Sn₂O₃ (tin sesquioxide) in C2/m, two-dimensional crystal, 2 ML
functional: HSE06+D3(BJ)
electron effective mass: 0.47 m₀

ordered Mg₀.₅Cd₀.₅Te in Cm
functional: MACE-MPA-0+D3(BJ) (machine-learned potential)
V/N: 34 Å³ per atom

Sc₃SiC in Pm-3m
functional: DFT (PBEsol)
DOS within ~0.4 eV of E_F: 0.429 states/eV per atom

ordered AlP₀.₅Sb₀.₅(110) slab in I-42d, film thickness 8.2 Å
functional: hybrid DFT (HSE06)
surface energy σ: 0.8 J/m²

Pb₄Ag₃LiTe₄F₄ in I-42m
functional: DFT (r2SCAN)
electron effective mass: 0.28 m₀

CuLa₃O₆, (110) slab, around 10 Å in thickness, indices relative to the ordered structure's axes
functional: OFR2
theoretical bandgap energy: 0.8 eV

InMoO₄ in P2₁/c
functional: DFT (PBEsol)
remark: without LO-TO splitting
maximum zone-center phonon frequency (no LO-TO splitting): 697 cm⁻¹

PtIr₅(010) slab in Cmmm, film thickness 17.3 Å
functional: hybrid DFT (HSE06)
work function: 5.8 eV

ordered Sn₀.₅Ge₀.₄₃₇₅Si₀.₀₆₂₅ in P3m1, neutral Sn self-interstitial (Snᵢ), supercell size: 48 atoms, reference: pure elements
functional: DFT (LDA)
remark: doubtful: it includes the strain energy of another functional's geometry
formation enthalpy: 1.9 eV

InZrSb₂ in Amm2, neutral Zr antisite on the Sb site (Zr_{Sb}) (5-fold site), supercell size: 24 atoms, reference: pure elements
functional: PET-OMat-S (machine-learned potential)
formation enthalpy: 1.6 eV

Al₅Ni₂Co₃, (101) slab, thickness ≈ 11 Å, indexed as {510} in the underlying cubic cell, Cu substituted for the outermost Al
functional: DFT (PBEsol)
total magnetic moment per atom: 0.1 μB/atom

MgCd2S3 in P3m1, N substituting for S (site 1 of 6), 1 in 18
functional: DFT (r2SCAN)
substitutional energy: 4.1 eV

Zr₄I₄BrCl₃ in P1
functional: r²SCAN+D3(BJ)
mean nearest-neighbour (NN) distance of bromine for a coordination number of 3: 2.826 Å

MoGe₂ (molybdenum digermanide) in P6₂22
functional: DFT (r2SCAN)
remark: doubtful: two programs disagree under PBEsol
optical constant n at 589 nm: 5.214

Mo₂Ti₃WC₆ in C2/m
functional: SevenNet-0 (machine-learned potential)
lowest Γ-point phonon frequency excluding acoustic modes (imaginary reported as negative): 56.13 cm⁻¹

Pd₅YCaSi₂ in P4/mmm, neutral missing Pd atom (v_{Pd}) (12-fold site), 36-atom supercell
functional: DFT (PBEsol)
DOS within ~0.4 eV of E_F: 0.469 states/eV per atom

Zr₂Hf₃C₂N₃ in Cm
functional: DFT (r2SCAN)
lattice constant a: 5.635 Å
cell parameter along the b axis: 3.253 Å
c-axis length: 13.40 Å

Ba₂Li₄As₃P in Amm2
functional: hybrid DFT (HSE06)
V/N: 21 Å³ per atom

VTaSi(001) slab in Pnma, film thickness 3.9 Å
functional: r²SCAN+SOC
theoretical bandgap energy: 0.0 eV

In₅SbP₂S₃ in Pmm2
functional: sX-LDA
median optical transition energy E_med: 4.322 eV

Ni₇MnMg₄ in P2/m, dopants far apart
functional: hybrid DFT (HSE06)
DOS within ~0.4 eV of E_F: 0.293 states/eV per atom
largest local spin magnetic moment μ_spin: 3.921 μB

SrGa2Al in Pnma, (010) surface, 10.4 Å film
functional: hybrid DFT (HSE06)
remark: doubtful: it includes the strain energy of another functional's geometry
surface energy σ: 0.9 J/m²

NiFe₂Mn(11-20) slab in P3m1, film thickness 3.7 Å
functional: r²SCAN+rVV10
DOS within ~0.2 eV of E_F: 0.685 states/eV per atom
spin polarization near E_F: -54.74 %
largest local spin magnetic moment μ_spin: 4.154 μB

SrPtAuSn2, (100) film, about 9 Å thick (on the ordered crystal's own axes), with Pb for the outermost Sn
functional: DFT (PBEsol)
work function: 3.8 eV